First-principles data

Mo(CH2CHCH2)* + H* → Mo* + CH3CHCH2* on Mo(110); rev-vdW-DF2; Mo-C bond length in the transition state (breaking bond) 3.35 Å; C···H distance in the TS geometry (bond making) 1.53 Å; magnitude of the imaginary vibrational wavenumber at the saddle point, slab kept rigid 798 cm⁻¹; net QTAIM charge on the adsorbate in the transition state -0.93 e; zero-point energy contribution to the forward activation barrier 0.01 eV